First-principles data

Crystal, Symmetry, System, Theory, Remark, Result
LiSbO2, P21/c, -, r2SCAN+rVV10, -, hull distance 7 meV per atom; cohesive energy Ec 4.30 eV per atom; crystallographic density Dx 4.51 g/cm³; DFT+SOC formation energy -1.767 eV per atom
monoclinic IrSbP(010) surface, P21/c, "P-terminated, with Sb beneath", r²SCAN, -, surface energy σ 1.40 J/m^2
NiTe2, P-3m1, -, r2SCAN+rVV10, -, monolayer strain on release from the crystal -3.1 %; interlayer distance in the bulk crystal 5.29 Å; closest atomic contact between neighboring layers 3.49 Å
rhombohedral Ta2GaC(01-12) surface, R3m, "Ga-terminated, with Ta beneath", r²SCAN, -, WF 4.05 eV
Han purple (BaCuSi2O6), I4/mmm, "(001) surface plane, terminated by a half layer of Ba, with CuO4 beneath", r²SCAN, -, on-site magnetic moment μ of the outermost Cu atoms 0.68 μB
orthorhombic YWB4(100) surface, Pbam, "terminated by B (out of YWB), with B, YW (out of YWB), B, B, B, B, YWB, B, B, YWB and B beneath, from the bulk band edges", HSE06, -, CBM depth below vacuum 4.12 eV
orthorhombic ZnGaON, Pca21, "Ho_Zn defect, in equilibrium with the phases into which the crystal would decompose", r2SCAN with HSE06 band edges, further charges may be stable, defect formation energy of the +1 charge state for EF at the valence band edge -0.32 eV; defect formation energy of the 0 charge state for EF at the valence band edge 2.33 eV
tetragonal Sc3MgRh2(001) surface, P4/mmm, "Mg-terminated, with Sc beneath", r²SCAN, -, WF 3.01 eV
Fe0.5Sc0.5F3, R-3c, random alloy, HSE06, -, theoretical band gap 5.44 eV
MnPdSi, P-62m, "(20-21) surface, ending in half a plane of Pd over MnSi, pattern: 2 of 2 that end so", r²SCAN, -, WF 4.57 eV
Sc2FeZnC, P4/mmm, "(110) surface, ending in half a plane of Sc over FeZnC", r²SCAN, -, scalar surface stress ½ Tr f (positive if tensile) 0.3 N/m
pabstite (BaSnSi3O9), -, "Al_Si defect, in the growth that favours it most", r2SCAN with HSE06 band edges, further charges may be stable, defect formation energy of the 0 charge state for EF at the valence band edge 1.73 eV; defect formation energy of the -1 charge state for EF at the valence band edge 3.67 eV
zinc silicate-III, -, Li_Zn defect, HSE06, further charges may be stable, acceptor level (−/0) above Ev 0.76 eV; acceptor level (−/0) below Ec 3.95 eV
trigonal ordered MgTe0.5S0.5, P3m1, "Dy_Mg defect, site 1a at 0 0 0", r2SCAN+rVV10 with HSE06 band edges, further charges may be stable; 4f levels left out, donor level (0/+) above Ev 2.25 eV; donor level (0/+) below Ec 0.15 eV
orthorhombic Co4Al3Ge(001) surface, Pmmm, "Co-terminated, with Al beneath", r²SCAN, -, WF 4.69 eV
orthorhombic Ca3InN3(010) surface, Cmcm, "In-terminated, with Ca2N3 beneath, from the bulk band edges", r²SCAN, -, CBM depth below vacuum 3.13 eV
monoclinic Rb2Hg2SnTe4, C2/m, Sn_Hg defect, r2SCAN+rVV10 with HSE06 band edges, further charges may be stable, transition level (0/2+) above Ev 0.18 eV; transition level (0/2+) below Ec 0.57 eV
orthorhombic AgGaTeSe(101) surface, I212121, "Te-terminated, with Ga beneath, from the bulk band edges", r2SCAN+rVV10, -, VBM depth below vacuum 5.43 eV
orthorhombic CsOH·2H2O(010) surface, Pca21, "O-terminated, with H beneath", r²SCAN, -, surface energy σ 0.28 J/m^2
monoclinic ordered TiGe0.75Si0.25(100) surface, P21/m, "Ti2GeSi-terminated, with 2 Ge beneath", r²SCAN, -, scalar surface stress ½ Tr f (positive if tensile) 1.7 N/m
monoclinic Ca6Sb2AsP, P21/c, O_Sb defect, r2SCAN+rVV10 with HSE06 band edges, -, zero-phonon line (ZPL) for hole capture at q = 0 1.14 eV; Franck–Condon shift for hole capture at charge 0 0.47 eV; mean phonon energy of the q → q + 1 hole-capture transition with q = 0 26 meV; lower limit on the Huang–Rhys factor for hole capture by a center of charge 0 17.9; classical energy barrier for hole capture by multiphonon emission at charge 0 0.23 eV; photoluminescence peak energy for radiative recombination of a valence-band hole with the defect in charge state 0 0.67 eV
PdSe2, P21/c, "As on Se's site, in the growth that favours it most", r2SCAN+rVV10 with HSE06 band edges, further charges may be stable, formation energy with the Fermi level at midgap 0.73 eV
BaZr0.7Si0.3(PO4)2, C2/m, disordered solid solution, r²SCAN, -, enthalpy of formation -2.99 eV per atom
LaSeF, P63/mmc, N on Se's site, DD-RSH-CAM, -, transition level (+/3+) above Ev 0.89 eV; transition level (+/3+) below Ec 2.17 eV; transition level (−/+) above Ev 1.77 eV; transition level (−/+) below Ec 1.29 eV
monoclinic hafnium oxide, -, Vac_Hf–Vac_O pair, HSE06, the host may rearrange around v_Hf–v_O(0), total magnetic moment in charge state 0 0 μB
hexagonal TiCuSn(0001) surface, P63mc, "Sn-terminated, with Cu beneath", r²SCAN, -, WF 4.36 eV
monoclinic Ba3Si4P6, P21/m, H_i defect, r2SCAN with HSE06 band edges, -, donor level (0/+) above Ev 1.07 eV; donor level (0/+) below Ec 0.01 eV
Ge0.333Si2.667N4, P63/m, disordered solid solution, r²SCAN, -, mean atomic volume 10.6 A^3/atom
Co2RhPt, P4/mmm, "(100) surface, ending in CoPt over CoRh", r²SCAN, -, WF 4.94 eV
tetragonal Sr5Si3(112) surface, I4/mcm, "terminated by 2 Sr, with Sr beneath and, on the other side, Sr-terminated, with 2 Sr beneath", r²SCAN, -, mean surface energy γ 0.67 J/m^2; average isotropic surface stress (positive = tensile) 0.9 N/m
orthorhombic Pr3Tl5(001) surface, Cmcm, "terminated by a half layer of Tl, with 2 Pr beneath and, on the other side, terminated by a half layer of Tl, with PrTl3 beneath", r²SCAN, -, mean surface energy γ 0.96 J/m^2; average isotropic surface stress (positive = tensile) 0.8 N/m
orthorhombic BaLaAlO4(010) surface, P212121, "terminated by a half layer of La2O2, with BaO, pattern: 1 of 2 that end so beneath, from the bulk band edges", r²SCAN, -, CBM depth below vacuum -0.72 eV